Simulation summary

DFT-r2SCAN predicts that Ni on Au's site in AuAl2 in Fm-3m (remark: not checked against measurements) has a dissolution energy of Ni with elemental bulk Ni and Au as reference states of 0.04 eV.